Formula  Symmetry  System  Theory  Result
BiHgO3 (bismuth mercury oxide)  R-3c, #167  -  r²SCAN  shear modulus 48 GPa; Young's modulus 129 GPa
LiVO3 (lithium vanadium oxide)  R-3, #148  -  the study of doping limits (r2SCAN, against HSE06's band edges)  n-type doping limit below the conduction-band bottom 0.78 eV; p-type doping limit above the valence-band top 2.18 eV
Rb2GeF6  P-3m1  -  r²SCAN  shear modulus 15 GPa; Young's modulus 40 GPa
ScSeS  P-1, #2  -  r²SCAN  net moment 0.0 μB/atom
Ca2AuP (calcium gold phosphide)  R-3m, #166  -  r2SCAN+rVV10  shear modulus 25 GPa; Young's modulus 62 GPa
CoZnSb2  P-3m1  (02-21) surface, no spin  r²SCAN  work function 4.5 eV
Ba3SnO4 (barium tin oxide)  Pmn21, #31  -  r²SCAN  volume 20 Å³/atom
YVO3  Pnma  (121) surface  r2SCAN+U  adsorption energy of H on an anion -0.22 eV
K2Mn3F8 (potassium manganese fluoride)  C2/m, #12  -  r2SCAN+U  bulk modulus 42 GPa
Mg4HgCd8Zn3Te16  I-4, #82  -  HSEsol  calculated band gap 1.9 eV
CaZrSi2O7  C2, #5  -  r²SCAN  shear modulus 66 GPa; Young's modulus 172 GPa
Mg2SiSe4  Pnma, #62  -  r²SCAN  bulk modulus 49 GPa
double perovskite Ba2ZnMoO6  -  neutral O vacancy, under oxygen-rich conditions  r²SCAN  defect formation energy 4.7 eV
Mg18Zn18OSe17S18  P3m1  (11-20) surface  r²SCAN  ionization energy 6.2 eV
Na3GeTe3  P21/c, #14  neutral Te vacancy, under tellurium-rich conditions  r2SCAN+rVV10  defect formation energy 1.3 eV
Ba4Sr2B36N  P4mm, #99  spin-restricted  r²SCAN  density 3.95 g/cm³; cohesive energy 6.05 eV/atom; states at Fermi level 0.113 per eV per atom